Relaxed structures from a DFT study of perovskite SrZrO3 with 2 La for Sr and 1 Sr vacancy in 8 formula units; lowest arrangement found, stress-free

They can include metastable forms, forms that only their symmetry keeps from distorting, and reference structures, such as a clean host or a free molecule. Many lattices were held, and may come from another functional. Learned potentials proposed many of the starting structures, and made any amorphous part.

A crystal, started in the perovskite structure (La2Sr5Zr8O24), loosely relaxed in PBEsol with the lattice free:
{"group": "Pm", "cell": {"a": 8.142, "b": 8.162, "c": 8.173, "beta": 90.59}, "sites": [["La", "1b", 0.9801, 0.5, 0.5229], ["La", "1b", 0.9854, 0.5, 0.0097], ["O", "1a", 0.1959, 0, 0.7212], ["O", "1a", 0.2671, 0, 0.3088], ["O", "1a", 0.7167, 0, 0.2514], ["O", "1a", 0.7996, 0, 0.7687], ["O", "1b", 0.2054, 0.5, 0.2118], ["O", "1b", 0.2973, 0.5, 0.7737], ["O", "1b", 0.725, 0.5, 0.7005], ["O", "1b", 0.8124, 0.5, 0.2754], ["O", "2c", 0.2001, 0.295, 0.4992], ["O", "2c", 0.2654, 0.2332, 0.9989], ["O", "2c", 0.4974, 0.2957, 0.2825], ["O", "2c", 0.4987, 0.2229, 0.6916], ["O", "2c", 0.7295, 0.3086, 0.9976], ["O", "2c", 0.7951, 0.2339, 0.4983], ["O", "2c", 0.9968, 0.2114, 0.205], ["O", "2c", 0.9983, 0.3062, 0.7804], ["Sr", "1a", 0.0225, 0, 0.9859], ["Sr", "1a", 0.5151, 0, 0.4854], ["Sr", "1a", 0.9979, 0, 0.4839], ["Sr", "1b", 0.4794, 0.5, 0.5154], ["Sr", "1b", 0.4803, 0.5, 0.0209], ["Zr", "2c", 0.2472, 0.2464, 0.2502], ["Zr", "2c", 0.2538, 0.2468, 0.751], ["Zr", "2c", 0.7423, 0.2469, 0.7527], ["Zr", "2c", 0.7457, 0.2477, 0.2463]]}

A crystal, started in the perovskite structure (La2Sr5Zr8O24), loosely relaxed in PBEsol with the lattice free:
{"group": "Pm", "cell": {"a": 8.141, "b": 8.159, "c": 8.183, "beta": 90.53}, "sites": [["La", "1a", 0.4764, 0, 0.5204], ["La", "1a", 0.9853, 0, 0.0134], ["O", "1a", 0.21, 0, 0.2085], ["O", "1a", 0.3058, 0, 0.7719], ["O", "1a", 0.7116, 0, 0.6991], ["O", "1a", 0.8088, 0, 0.2697], ["O", "1b", 0.1956, 0.5, 0.7209], ["O", "1b", 0.2718, 0.5, 0.3091], ["O", "1b", 0.7146, 0.5, 0.2432], ["O", "1b", 0.7984, 0.5, 0.7725], ["O", "2c", 0.0001, 0.2894, 0.2108], ["O", "2c", 0.0002, 0.1965, 0.785], ["O", "2c", 0.2198, 0.2009, 0.5004], ["O", "2c", 0.2714, 0.2676, 0.0004], ["O", "2c", 0.5, 0.2738, 0.6926], ["O", "2c", 0.5001, 0.1969, 0.2887], ["O", "2c", 0.7325, 0.1932, 0.998], ["O", "2c", 0.7894, 0.2748, 0.4988], ["Sr", "1a", 0.4855, 0, 0.0204], ["Sr", "1a", 0.9847, 0, 0.5199], ["Sr", "1b", 0.0194, 0.5, 0.9887], ["Sr", "1b", 0.5202, 0.5, 0.4882], ["Sr", "1b", 0.9983, 0.5, 0.4829], ["Zr", "2c", 0.25, 0.2537, 0.2512], ["Zr", "2c", 0.2527, 0.2544, 0.7535], ["Zr", "2c", 0.746, 0.2532, 0.7527], ["Zr", "2c", 0.748, 0.2518, 0.2476]]}

A crystal, started in the perovskite structure (La2Sr5Zr8O24), loosely relaxed in PBEsol with the lattice free:
{"group": "Pm", "cell": {"a": 8.146, "b": 8.142, "c": 8.189, "beta": 90.44}, "sites": [["La", "1a", 0.5022, 0, 0.5273], ["La", "1b", 0.5137, 0.5, 0.0007], ["O", "1a", 0.2328, 0, 0.693], ["O", "1a", 0.3129, 0, 0.2914], ["O", "1a", 0.6968, 0, 0.2406], ["O", "1a", 0.7849, 0, 0.7561], ["O", "1b", 0.2051, 0.5, 0.229], ["O", "1b", 0.2944, 0.5, 0.7961], ["O", "1b", 0.6903, 0.5, 0.7366], ["O", "1b", 0.7809, 0.5, 0.3023], ["O", "2c", 0.0017, 0.2218, 0.3088], ["O", "2c", 0.0019, 0.2969, 0.7213], ["O", "2c", 0.2381, 0.2285, 0.0053], ["O", "2c", 0.2963, 0.2847, 0.5051], ["O", "2c", 0.5021, 0.3015, 0.2187], ["O", "2c", 0.5024, 0.1992, 0.7859], ["O", "2c", 0.705, 0.2201, 0.5065], ["O", "2c", 0.7676, 0.3047, 0.007], ["Sr", "1a", 0.481, 0, 0.0193], ["Sr", "1a", 0.9838, 0, 0.5177], ["Sr", "1b", 0.0154, 0.5, 0.9876], ["Sr", "1b", 0.0224, 0.5, 0.4874], ["Sr", "1b", 0.5164, 0.5, 0.4854], ["Zr", "2c", 0.2481, 0.2472, 0.2546], ["Zr", "2c", 0.2507, 0.2473, 0.7552], ["Zr", "2c", 0.7548, 0.2496, 0.7596], ["Zr", "2c", 0.7563, 0.248, 0.2537]]}

A crystal, started in the perovskite structure (La2Sr5Zr8O24), relaxed in PBEsol with the lattice free:
{"group": "Pm", "cell": {"a": 8.14, "b": 8.14, "c": 8.197, "beta": 90.54}, "sites": [["La", "1a", 0.0026, 0, 0.02], ["La", "1b", 0.0171, 0.5, 0.9745], ["O", "1a", 0.196, 0, 0.7353], ["O", "1a", 0.2807, 0, 0.2436], ["O", "1a", 0.7331, 0, 0.1811], ["O", "1a", 0.8068, 0, 0.7874], ["O", "1b", 0.1921, 0.5, 0.2153], ["O", "1b", 0.2735, 0.5, 0.8031], ["O", "1b", 0.7009, 0.5, 0.7248], ["O", "1b", 0.7832, 0.5, 0.282], ["O", "2c", 0.0002, 0.3006, 0.7261], ["O", "2c", 0.001, 0.1973, 0.2787], ["O", "2c", 0.1994, 0.2248, 0.0002], ["O", "2c", 0.2722, 0.3018, 0.5008], ["O", "2c", 0.4998, 0.2237, 0.8068], ["O", "2c", 0.5002, 0.2914, 0.2137], ["O", "2c", 0.737, 0.2262, 0.4996], ["O", "2c", 0.7999, 0.2921, 0.9993], ["Sr", "1a", 0.4824, 0, 0.0125], ["Sr", "1a", 0.9777, 0, 0.5131], ["Sr", "1b", 0.0094, 0.5, 0.4931], ["Sr", "1b", 0.5169, 0.5, 0.4787], ["Sr", "1b", 0.5201, 0.5, 0.9849], ["Zr", "2c", 0.2528, 0.2493, 0.2548], ["Zr", "2c", 0.2552, 0.2477, 0.7449], ["Zr", "2c", 0.7461, 0.2476, 0.7476], ["Zr", "2c", 0.7502, 0.2474, 0.2499]]}

A crystal, started in the perovskite structure (La2Sr5Zr8O24), relaxed in r2SCAN+rVV10 with the lattice free:
{"group": "Pm", "cell": {"a": 8.161, "b": 8.163, "c": 8.22, "beta": 90.45}, "sites": [["La", "1a", 0.0016, 0, 0.0179], ["La", "1b", 0.0154, 0.5, 0.9767], ["O", "1a", 0.1974, 0, 0.734], ["O", "1a", 0.2813, 0, 0.2488], ["O", "1a", 0.7329, 0, 0.1827], ["O", "1a", 0.8055, 0, 0.7865], ["O", "1b", 0.1944, 0.5, 0.2149], ["O", "1b", 0.2728, 0.5, 0.8024], ["O", "1b", 0.703, 0.5, 0.7252], ["O", "1b", 0.7837, 0.5, 0.2799], ["O", "2c", 0.0002, 0.2982, 0.7262], ["O", "2c", 0.0009, 0.2, 0.2785], ["O", "2c", 0.202, 0.2227, 0.0006], ["O", "2c", 0.2723, 0.3019, 0.5009], ["O", "2c", 0.4999, 0.2241, 0.8057], ["O", "2c", 0.5003, 0.2914, 0.2136], ["O", "2c", 0.7356, 0.227, 0.4993], ["O", "2c", 0.7988, 0.2903, 0.9991], ["Sr", "1a", 0.4817, 0, 0.0123], ["Sr", "1a", 0.9796, 0, 0.512], ["Sr", "1b", 0.0084, 0.5, 0.493], ["Sr", "1b", 0.5165, 0.5, 0.4799], ["Sr", "1b", 0.5186, 0.5, 0.9857], ["Zr", "2c", 0.2533, 0.2489, 0.2556], ["Zr", "2c", 0.2554, 0.2476, 0.7446], ["Zr", "2c", 0.7456, 0.2474, 0.7469], ["Zr", "2c", 0.7494, 0.2473, 0.2501]]}

A crystal, started in the perovskite structure (La2Sr5Zr8O24), relaxed in LDA with the lattice free:
{"group": "Pm", "cell": {"a": 8.073, "b": 8.077, "c": 8.136, "beta": 90.57}, "sites": [["La", "1a", 0.0028, 0, 0.0198], ["La", "1b", 0.0173, 0.5, 0.9747], ["O", "1a", 0.1942, 0, 0.737], ["O", "1a", 0.2813, 0, 0.2421], ["O", "1a", 0.7323, 0, 0.1791], ["O", "1a", 0.8078, 0, 0.7866], ["O", "1b", 0.1902, 0.5, 0.2166], ["O", "1b", 0.2742, 0.5, 0.8041], ["O", "1b", 0.6994, 0.5, 0.7247], ["O", "1b", 0.7851, 0.5, 0.2808], ["O", "2c", 0.0001, 0.3013, 0.725], ["O", "2c", 0.0011, 0.1958, 0.2799], ["O", "2c", 0.1986, 0.2261, 0.0005], ["O", "2c", 0.2734, 0.3037, 0.501], ["O", "2c", 0.4998, 0.2234, 0.8093], ["O", "2c", 0.5003, 0.2931, 0.213], ["O", "2c", 0.7363, 0.2266, 0.4992], ["O", "2c", 0.8009, 0.2916, 0.999], ["Sr", "1a", 0.4813, 0, 0.0128], ["Sr", "1a", 0.9767, 0, 0.5141], ["Sr", "1b", 0.0098, 0.5, 0.4924], ["Sr", "1b", 0.5181, 0.5, 0.4772], ["Sr", "1b", 0.5207, 0.5, 0.9844], ["Zr", "2c", 0.2527, 0.2497, 0.2552], ["Zr", "2c", 0.2553, 0.2481, 0.745], ["Zr", "2c", 0.7458, 0.2475, 0.7476], ["Zr", "2c", 0.7502, 0.2472, 0.2493]]}
